Formula; Symmetry; Case; Theory; Remark; Result
CuFeSe2; P-42m, #111; point defect Pt_Cu (6-fold site), 1 in every 8 substituted; r²SCAN; doubtful; "net spin moment of the cell 0.002 μB; largest spin moment on one atom 3.397 μB"
Mg2Co4As3P; Amm2, #38; -; r²SCAN; doubtful; energy of formation -0.31 eV/atom
Sc2TiSnN; P4/mmm, #123; point defect In_Sc, 1 in every 12 substituted; GGA-PBEsol; -; substitution energy 3.53 eV
Sr2PdNiAs4(110) surface; Amm2, #38; thickness t = 7.8 Å; vdW-DF3-opt2; -; density of states within about 0.2 eV of the Fermi level 0.509 states/eV per atom